Within BLYP, δ-Pd2Al3 (+2.25% shear deformation between [0001] and [11-20]) is found to have a DOS within ~0.2 eV of EF of 0.232 states/eV per atom.
Within PBEsol, orthorhombic ordered Nb3Al0.5Ga0.5C [Amm2] ((010) plane strained biaxially by +3%, remaining dimensions unchanged) (remark: doubtful: the average over energy may be far from the value at the Fermi level itself, and can even change the other way) is found to have a DOS within ~0.2 eV of EF of 0.473 states/eV per atom.
RuNi2Cu5 [C2/m] was studied in WC, where its DOS within ~0.2 eV of EF equals 0.951 states/eV per atom, its spin polarisation near the Fermi level equals -23.89 % and its highest spin magnetic moment among all atomic sites equals 0.784 μB.
Within PBEsol+SOC, tetragonal TiMoCo3Al3 [P-4m2] is found to have a DOS within ~0.2 eV of EF of 0.700 states/eV per atom.
MgY2Ag [P4/mmm] was studied in PBEsol, where its DOS within ~0.2 eV of EF equals 0.984 states/eV per atom and its average electron speed at the Fermi level equals 2.530 10⁵ m/s.
trigonal Sn6SiC [P3m1] was studied in PBEsol, where its DOS within ~0.2 eV of EF equals 0.315 states/eV per atom.
Within rev-vdW-DF2, NbMoTe4 [Amm2] (-1.6% uniaxial strain along [100]) is found to have a DOS within ~0.2 eV of EF of 0.661 states/eV per atom, a strain energy of 2.390 meV atom⁻¹ and a uniaxial stress (tension positive) of -1.736 GPa.
Within LDA, SrP [Fm-3m] is found to have a DOS within ~0.2 eV of EF of 1.551 states/eV per atom and an average electron speed at the Fermi level of 3.236 10⁵ m/s.
hexagonal Zr4RuAlC2 [P-6m2] was studied in LDA, where its DOS within ~0.2 eV of EF equals 0.626 states/eV per atom.
Within PBEsol, hexagonal Ag6ZnGa [P-6m2] (at a pressure of 3 GPa) (remark: doubtful: the k-mesh, or the interpolation on it, may be too coarse) is found to have a DOS within ~0.2 eV of EF of 0.275 states/eV per atom.
Within r2SCAN, hexagonal Ni5Si [P-62m] is found to have a DOS within ~0.2 eV of EF of 1.202 states/eV per atom.
Within PBEsol, LaAg2Ga2 [I4/mmm] (on the lattice of LaAg2Si2) is found to have a DOS within ~0.2 eV of EF of 0.646 states/eV per atom.